{"formula": "Ti2IrAl8", "sg": "P4/mmm", "xc": "r²SCAN+D3(BJ)-ATM", "volume [Å³/atom]": 15.8}